Crystal	Space group	Functional	Calculated Eg (direct) [eV]	Crystal density [g/cc]	Signed distance to the hull of all other phases (positive above) [meV atom⁻¹]	measured
PbGeO3	R-3, no. 148	HSE06+D3	4.32	7.43	-21	PbGeO3 (phase not stated): density = 6.54 g/cm³ (single crystal)